1. a-GaZnO (Ga:Zn = 1:2), O atom (bonded to 2 Ga and 1 Zn; 2.97 Å from the defect) at an O vacancy (charge 0; the missing O was bonded to 2 Ga and 2 Zn; nearest metals Ga at 1.5 Å, Zn at 1.5 Å, Ga at 1.9 Å, Zn at 2.9 Å and Ga at 3.5 Å): LAK on r2SCAN geometries (remark: such values missed their lab check; a learned potential made the glass) ¹⁷O NMR quadrupolar coupling parameter C_Q 4.30 MHz
2. a-GaZnO (Ga:Zn = 1:1), O atom (bonded to 1 Ga and 2 Zn; 3.84 Å from the defect) at interstitial H (charge -1; as H on metal; nearest metals Zn at 1.6 Å, Ga at 1.8 Å, Zn at 2.4 Å, Ga at 3.0 Å and Zn at 3.1 Å): HSE06 on r2SCAN geometries (remark: such values missed their lab check; a learned potential made the glass; usually not the lowest form at this charge; the sign means little, as η is near 1) ¹⁷O NMR quadrupolar coupling parameter C_Q -3.81 MHz
3. a-InZnO (In:Zn = 1:2), O atom (bonded to 4 Zn; to 5 Zn without the defect; 3.21 Å from the defect) at interstitial H (charge -1; as a hydroxyl; nearest metals Zn at 2.2 Å, Zn at 2.2 Å, Zn at 2.6 Å, In at 2.7 Å and In at 2.9 Å): HSE06 on r2SCAN geometries (remark: such values missed their lab check; a learned potential made the glass; it may ionize in a larger cell; metals trap two of the electrons, and in HSE06 such forms are almost never as stable as charge +1) ¹⁷O NMR quadrupolar coupling parameter C_Q 2.61 MHz
4. a-GaZnO (Ga:Zn = 5:1), O atom (bonded to 2 Ga at 1.79 to 1.81 Å), pristine structure from quench run 3: LAK on r2SCAN geometries (remark: such values missed their lab check; a learned potential made the glass) ¹⁷O NMR quadrupolar coupling parameter C_Q -5.26 MHz
5. amorphous indium gallium zinc oxide with an atomic ratio of In:Ga:Zn = 3:1:1, O atom (bonded to 3 In and 1 Zn; 2.59 Å from the defect) at interstitial H (charge +1; as a hydroxyl; nearest metals In at 2.4 Å, Zn at 2.6 Å, In at 2.6 Å, In at 2.9 Å and Ga at 3.0 Å): HSE06 on r2SCAN geometries (remark: such values missed their lab check; a learned potential made the glass) ¹⁷O NMR quadrupolar coupling parameter C_Q 2.37 MHz
6. a-InGaO (In:Ga = 1:1), O atom (bonded to 2 In and 1 Ga at 1.95 to 2.18 Å), pristine structure from quench run 5: r2SCAN with semicore states (remark: such values missed their lab check; a learned potential made the glass) ¹⁷O NMR quadrupolar coupling parameter C_Q 1.88 MHz
7. amorphous In-Ga-Zn oxide (In:Ga:Zn = 1:1:4), O atom (bonded to 4 Zn; to 3 Zn without the defect; 3.49 Å from the defect) at interstitial H (charge -1; as a hydroxyl; nearest metals Zn at 2.5 Å, Zn at 2.7 Å, Zn at 2.8 Å, Zn at 2.8 Å and Ga at 3.0 Å): LAK on r2SCAN geometries (remark: such values missed their lab check; a learned potential made the glass; metals trap two of the electrons, and in HSE06 such forms are almost never as stable as charge +1) ¹⁷O NMR quadrupolar coupling parameter C_Q -1.15 MHz
8. amorphous In-Ga oxide (In:Ga = 3:1), O atom (bonded to 2 In and 1 Ga; 3.54 Å from the defect) at interstitial H (charge -1; as a hydroxyl; nearest metals Ga at 2.7 Å, Ga at 2.7 Å, In at 2.8 Å, In at 2.8 Å and Ga at 3.2 Å): LAK on r2SCAN geometries (remark: such values missed their lab check; a learned potential made the glass; metals trap two of the electrons, and in HSE06 such forms are almost never as stable as charge +1; includes a lasting rearrangement of the glass) ¹⁷O NMR quadrupolar coupling parameter C_Q 4.33 MHz
9. amorphous indium gallium zinc oxide with an atomic ratio of In:Ga:Zn = 5:1:3, O atom (of a hydroxyl; neighbours Zn at 2.05 Å (which has 5 O), In at 2.15 Å (5 O), In at 2.21 Å (5 O); H at 0.995 Å; 0.99 Å from the defect) at interstitial H (charge -1; as a hydroxyl; nearest metals In at 2.5 Å, In at 2.5 Å, Zn at 2.5 Å, In at 2.6 Å and In at 2.7 Å): HSE06 on r2SCAN geometries (remark: such values missed their lab check; a learned potential made the glass; it may ionize in a larger cell; metals trap two of the electrons, and in HSE06 such forms are almost never as stable as charge +1; includes a lasting rearrangement of the glass) ¹⁷O NMR quadrupolar coupling parameter C_Q -5.00 MHz, quadrupole asymmetry parameter η 0.47
10. amorphous indium gallium zinc oxide with an atomic ratio of In:Ga:Zn = 1:4:1, O atom (of a hydroxyl; neighbours Zn at 2.01 Å (which has 4 O), In at 2.16 Å (5 O); H at 0.966 Å; 0.97 Å from the defect) at interstitial H (charge -1; as a hydroxyl; nearest metals Zn at 2.7 Å, In at 2.7 Å, In at 3.1 Å, Zn at 3.2 Å and Ga at 3.3 Å): r2SCAN meta-GGA (remark: such values missed their lab check; a learned potential made the glass; metals trap two of the electrons, and in HSE06 such forms are almost never as stable as charge +1) ¹⁷O NMR quadrupolar coupling parameter C_Q -6.77 MHz, quadrupole asymmetry parameter η 0.57
11. a-InZnO (In:Zn = 1:5), O atom (bonded to 1 In and 3 Zn; 3.74 Å from the defect) at interstitial H (charge +1; as a hydroxyl; nearest metals Zn at 2.2 Å, Zn at 2.4 Å, Zn at 2.5 Å, Zn at 2.6 Å and Zn at 3.0 Å): r2SCAN meta-GGA (remark: such values missed their lab check; a learned potential made the glass; includes a lasting rearrangement of the glass) ¹⁷O NMR quadrupolar coupling parameter C_Q -0.92 MHz, quadrupole asymmetry parameter η 0.22
12. amorphous indium gallium zinc oxide with an atomic ratio of In:Ga:Zn = 2:3:1, O atom (bonded to 1 In and 2 Ga; 3.53 Å from the defect) at interstitial H (charge +1; as a hydroxyl; nearest metals Ga at 2.4 Å, Ga at 2.7 Å, Ga at 2.7 Å, Ga at 3.4 Å and In at 3.5 Å): HSE06 on r2SCAN geometries (remark: such values missed their lab check; a learned potential made the glass) ¹⁷O NMR quadrupolar coupling parameter C_Q 5.36 MHz
13. amorphous InGaZnO4 (a-InGaZnO4), O atom (bonded to 1 In, 1 Ga and 1 Zn; 2.87 Å from the defect) at an O vacancy holding one H (charge -1; as H on metal; the missing O was bonded to 1 In, 1 Ga and 1 Zn; nearest metals Ga at 1.7 Å, Zn at 1.7 Å, In at 2.4 Å, Ga at 2.6 Å and In at 2.9 Å): LAK on r2SCAN geometries (remark: such values missed their lab check; a learned potential made the glass; it may ionize in a larger cell; metals trap two of the electrons, and in HSE06 such forms are almost never as stable as charge +1) ¹⁷O NMR quadrupolar coupling parameter C_Q 4.30 MHz
14. a-InZnO (In:Zn = 1:1), O atom (bonded to 4 In; 1.70 Å from the defect) at interstitial H (charge +1; as a hydroxyl; nearest metals Zn at 2.2 Å, In at 2.6 Å, In at 2.7 Å, In at 2.7 Å and In at 2.9 Å): HSE06 on r2SCAN geometries (remark: such values missed their lab check; a learned potential made the glass; the sign means little, as η is near 1) ¹⁷O NMR quadrupolar coupling parameter C_Q 1.51 MHz
15. amorphous indium gallium zinc oxide with an atomic ratio of In:Ga:Zn = 2:1:3, O atom (bonded to 2 In and 2 Zn at 1.95 to 2.26 Å), pristine structure from quench run 3: LAK on r2SCAN geometries (remark: such values missed their lab check; a learned potential made the glass) ¹⁷O NMR quadrupolar coupling parameter C_Q -2.39 MHz
16. a-InZnO (In:Zn = 2:1), O atom (bonded to 3 In and 1 Zn; 3.99 Å from the defect) at an O vacancy holding two H (charge +2; as one H on metal and a hydroxyl; the missing O was bonded to 2 In and 2 Zn; nearest metals Zn at 2.2 Å, In at 2.2 Å, Zn at 2.3 Å, In at 2.6 Å and In at 2.9 Å): HSE06 on r2SCAN geometries (remark: such values missed their lab check; a learned potential made the glass; includes a lasting rearrangement of the glass) ¹⁷O NMR quadrupolar coupling parameter C_Q -0.88 MHz
17. amorphous In-Ga-Zn oxide (In:Ga:Zn = 1:3:6), O atom (bonded to 1 In, 1 Ga and 1 Zn; to 1 In, 2 Ga and 1 Zn without the defect; 3.02 Å from the defect) at interstitial H (charge +1; as a hydroxyl; nearest metals Zn at 2.4 Å, Zn at 2.4 Å, Zn at 2.5 Å, Ga at 2.6 Å and Zn at 2.6 Å): r2SCAN meta-GGA (remark: such values missed their lab check; a learned potential made the glass) ¹⁷O NMR quadrupolar coupling parameter C_Q 4.05 MHz, quadrupole asymmetry parameter η 0.81
18. a-InGaO (In:Ga = 1:2), O atom (bonded to 1 In and 2 Ga; 3.17 Å from the defect) at an O vacancy (charge 0; the missing O was bonded to 1 In and 2 Ga; nearest metals Ga at 1.6 Å, In at 1.7 Å, Ga at 1.9 Å, Ga at 3.0 Å and Ga at 3.4 Å): LAK on r2SCAN geometries (remark: such values missed their lab check; a learned potential made the glass) ¹⁷O NMR quadrupolar coupling parameter C_Q 5.82 MHz
19. amorphous In-Ga-Zn oxide (In:Ga:Zn = 4:1:1), O atom (bonded to 2 In and 2 Zn; 3.84 Å from the defect) at an O vacancy with one H 2.5 Å away (charge -1; as H on metal; the missing O was bonded to 4 In; the metals nearest to the vacant site are In at 1.9 Å, In at 2.0 Å, In at 2.0 Å, In at 2.4 Å and In at 3.7 Å): r2SCAN meta-GGA (remark: such values missed their lab check; a learned potential made the glass; the structure isn't a minimum in HSE06; it may ionize in a larger cell; metals trap two of the electrons, and in HSE06 such forms are almost never as stable as charge +1; includes a lasting rearrangement of the glass) ¹⁷O NMR quadrupolar coupling parameter C_Q 2.19 MHz, quadrupole asymmetry parameter η 0.59
20. amorphous Ga2O3 (a-Ga2O3), O atom (bonded to 3 Ga at 1.82 to 2.06 Å), pristine structure from quench run 8: LAK on r2SCAN geometries (remark: such values missed their lab check; a learned potential made the glass) ¹⁷O NMR quadrupolar coupling parameter C_Q 5.76 MHz
21. amorphous indium gallium zinc oxide with an atomic ratio of In:Ga:Zn = 3:2:1, O atom (bonded to 1 In, 1 Ga and 1 Zn; 3.67 Å from the defect) at interstitial H (charge -1; as H on metal; nearest metals Ga at 1.5 Å, In at 2.3 Å, Ga at 3.4 Å, Ga at 3.7 Å and Zn at 3.8 Å): r2SCAN meta-GGA (remark: such values missed their lab check; a learned potential made the glass; usually not the lowest form at this charge; includes a lasting rearrangement of the glass) ¹⁷O NMR quadrupolar coupling parameter C_Q 6.16 MHz, quadrupole asymmetry parameter η 0.33
22. amorphous In2O3 (a-In2O3), O atom (bonded to 4 In; 3.45 Å from the defect) at interstitial H (charge +1; as a hydroxyl; nearest metals In at 2.6 Å, In at 2.6 Å, In at 2.6 Å, In at 2.7 Å and In at 2.8 Å): LAK on r2SCAN geometries (remark: such values missed their lab check; a learned potential made the glass) ¹⁷O NMR quadrupolar coupling parameter C_Q -2.60 MHz
23. a-InGaO (In:Ga = 2:1), O atom (bonded to 1 In and 2 Ga; to 1 In and 3 Ga without the defect; 3.92 Å from the defect) at an O vacancy with one H 2.6 Å away (charge -1; as H on metal; the missing O was bonded to 2 In and 1 Ga; the metals nearest to the vacant site are In at 1.4 Å, In at 1.9 Å, Ga at 2.2 Å, In at 3.4 Å and In at 3.4 Å): LAK on r2SCAN geometries (remark: such values missed their lab check; a learned potential made the glass; metals trap two of the electrons, and in HSE06 such forms are almost never as stable as charge +1; the sign means little, as η is near 1) ¹⁷O NMR quadrupolar coupling parameter C_Q 3.04 MHz
24. a-GaZnO (Ga:Zn = 1:5), O atom (bonded to 1 Ga and 2 Zn; 3.38 Å from the defect) at interstitial H (charge -1; as H on metal; nearest metals Zn at 1.6 Å, Zn at 1.7 Å, Zn at 2.5 Å, Zn at 3.0 Å and Ga at 3.0 Å): r2SCAN meta-GGA (remark: such values missed their lab check; a learned potential made the glass; usually not the lowest form at this charge; includes a lasting rearrangement of the glass) ¹⁷O NMR quadrupolar coupling parameter C_Q 4.17 MHz, quadrupole asymmetry parameter η 0.23
25. amorphous In-Ga-Zn oxide (In:Ga:Zn = 1:3:2), O atom (bonded to 1 In and 2 Ga; 3.31 Å from the defect) at interstitial H (charge -1; as a hydroxyl; nearest metals Zn at 2.7 Å, Ga at 2.7 Å, Ga at 2.9 Å, In at 2.9 Å and Ga at 3.2 Å): r2SCAN meta-GGA (remark: such values missed their lab check; a learned potential made the glass; metals trap two of the electrons, and in HSE06 such forms are almost never as stable as charge +1) ¹⁷O NMR quadrupolar coupling parameter C_Q 5.07 MHz, quadrupole asymmetry parameter η 0.30
26. a-InZnO (In:Zn = 1:3), O atom (bonded to 3 In and 1 Zn; 2.88 Å from the defect) at an O vacancy holding one H (charge -1; as H on metal; the missing O was bonded to 2 In and 2 Zn; nearest metals Zn at 1.9 Å, In at 1.9 Å, Zn at 2.1 Å, In at 2.4 Å and Zn at 2.7 Å): r2SCAN meta-GGA (remark: such values missed their lab check; a learned potential made the glass; it may ionize in a larger cell; metals trap two of the electrons, and in HSE06 such forms are almost never as stable as charge +1; the sign means little, as η is near 1) ¹⁷O NMR quadrupolar coupling parameter C_Q 3.13 MHz, quadrupole asymmetry parameter η 0.94
27. amorphous Ga-Zn oxide (Ga:Zn = 2:1), O atom (bonded to 2 Ga and 1 Zn; to 2 Ga and 2 Zn without the defect; 2.83 Å from the defect) at an O vacancy (charge 0; the missing O was bonded to 2 Ga and 2 Zn; nearest metals Zn at 2.1 Å, Ga at 2.2 Å, Ga at 2.2 Å, Zn at 2.3 Å and Ga at 3.5 Å): r2SCAN meta-GGA (remark: such values missed their lab check; a learned potential made the glass) ¹⁷O NMR quadrupolar coupling parameter C_Q 4.41 MHz, quadrupole asymmetry parameter η 0.46
28. a-InGaO (In:Ga = 1:5), O atom (bonded to 4 Ga at 1.83 to 2.23 Å), pristine structure from quench run 5: LAK on r2SCAN geometries (remark: such values missed their lab check; a learned potential made the glass) ¹⁷O NMR quadrupolar coupling parameter C_Q -4.49 MHz
29. amorphous indium gallium zinc oxide with an atomic ratio of In:Ga:Zn = 2:1:1, O atom (bonded to 1 In, 1 Ga and 2 Zn; 3.67 Å from the defect) at an O vacancy with one H 3.1 Å away (charge -1; as H on metal; the missing O was bonded to 1 Ga and 2 Zn; the metals nearest to the vacant site are Zn at 1.6 Å, Ga at 1.6 Å, Zn at 2.2 Å, Zn at 2.6 Å and In at 3.3 Å): LAK on r2SCAN geometries (remark: such values missed their lab check; a learned potential made the glass; the structure isn't a minimum in HSE06; it may ionize in a larger cell; metals trap two of the electrons, and in HSE06 such forms are almost never as stable as charge +1) ¹⁷O NMR quadrupolar coupling parameter C_Q -3.40 MHz
30. amorphous indium gallium zinc oxide with an atomic ratio of In:Ga:Zn = 1:1:2, O atom (bonded to 1 In and 2 Ga; 2.96 Å from the defect) at interstitial H (charge +1; as a hydroxyl; nearest metals Zn at 2.4 Å, Zn at 2.6 Å, Ga at 2.6 Å, In at 2.8 Å and Ga at 2.8 Å): r2SCAN meta-GGA (remark: such values missed their lab check; a learned potential made the glass) ¹⁷O NMR quadrupolar coupling parameter C_Q 4.75 MHz, quadrupole asymmetry parameter η 0.61
31. amorphous indium gallium zinc oxide with an atomic ratio of In:Ga:Zn = 2:1:2, O atom (bonded to 3 In; 3.01 Å from the defect) at interstitial H (charge -1; as H on metal; nearest metals Zn at 1.6 Å, Ga at 1.8 Å, In at 2.8 Å, In at 3.1 Å and In at 3.3 Å): r2SCAN meta-GGA (remark: such values missed their lab check; a learned potential made the glass; usually not the lowest form at this charge) ¹⁷O NMR quadrupolar coupling parameter C_Q 4.12 MHz, quadrupole asymmetry parameter η 0.30
32. a-InZnO (In:Zn = 5:1), O atom (bonded to 4 In; 3.37 Å from the defect) at an O vacancy (charge +2; the missing O was bonded to 4 In; nearest metals In at 2.1 Å, In at 2.4 Å, In at 2.6 Å, In at 3.1 Å and In at 3.1 Å): r2SCAN meta-GGA (remark: such values missed their lab check; a learned potential made the glass) ¹⁷O NMR quadrupolar coupling parameter C_Q -2.12 MHz, quadrupole asymmetry parameter η 0.25